DFT results

HfCrAs [P31m], Fe substituting for Cr, 1/9 substitution | SevenNet-0 (machine-learned potential) | substitution energy -0.17 eV
PbCd$_5$Se$_6$ [R3], As substituting for Se (site 2 of 4), 1/24 substitution | MS-B86bl (remark: doubtful: it includes the strain energy of another functional's geometry) | substitution energy 1.65 eV
tiemannite (mercury selenide), Bi substituting for Hg, 1/16 substitution | MS0 (remark: doubtful: it includes the strain energy of another functional's geometry) | substitution energy 0.85 eV
Y2VO5 [C2/c], In substituting for V, 1 in 4 | DFT-HSE06 | substitution energy 3.99 eV
zinc blende lithium bromide, I substituting for Br, 1/27 substitution | r2SCAN+D3(BJ)-ATM | substitution energy 0.70 eV
Lu$_2$Au$_2$In [P4/mbm], Cd substituting for Au, 1/12 substitution | PET-OMAD-S (machine-learned potential) | substitution energy 1.03 eV
PtPdSi [Pm], As substituting for Si (site 3 of 3), 1/12 substitution | DFT-r2SCAN | substitution energy 1.46 eV
tetragonal zirconia, Pt substituting for Zr, 1/16 substitution | DFT-HSE06 | substitution energy 10.34 eV
SbTeBr [P3m1], As substituting for Te, 1/9 substitution | r2SCAN+rVV10 (remark: doubtful: it includes the strain energy of another functional's geometry) | substitution energy 0.93 eV
germanium disulfide (GeS$_2$) [I$\bar{4}$2d], Bi substituting for S, 1/20 substitution | DFT-r2SCAN | substitution energy 1.53 eV
BaLaCuO$_4$ [I4mm], Zn substituting for Cu, 1/5 substitution | DFT-r2SCAN | substitution energy -1.19 eV
Zr$_2$InN MAX phase, Na substituting for Zr, 1/16 substitution | MS-PBEl (remark: doubtful: it includes the strain energy of another functional's geometry) | substitution energy 2.18 eV
hexagonal tungsten disilicide, Rh substituting for W, 1/9 substitution | r2SCAN+rVV10 | substitution energy 1.07 eV
NiZnAs [F$\bar{4}$3m], Ag substituting for Ni, 1/8 substitution | MACE-MPA-0 (machine-learned potential) | substitution energy 1.11 eV
YSc$_5$AlN$_7$ [Cm], O substituting for N (site 2 of 7), 1/14 substitution | SCAN+rVV10 (remark: doubtful: it includes the strain energy of another functional's geometry) | substitution energy -3.01 eV
SrCuPtGe2 [I-4m2], Bi substituting for Ge, 1 in 10 | DFT-PBEsol | substitution energy 0.21 eV